Simulation summary

[DFT (r2SCAN)] Ba2IrAgC (P4/mmm): formation energy = -0.2 eV/atom
[DFT (r2SCAN)] ScV₆Sn₆ (P6/mmm): electrons per atom (filled shells, Sn 5p) = 2.9, band centre from the Fermi level (filled shells, Sn 5p) = -3.11 eV
[DFT (r2SCAN)] La₂ZnAl₃ (Fmmm): reflectance (450 nm) = 51 %, reflectance (550 nm) = 53 %, reflectance (633 nm) = 55 %, reflectance (650 nm) = 55 %
[DFT (r2SCAN)] MgAg2Au3 (Cmmm): formation energy = -0.3 eV/atom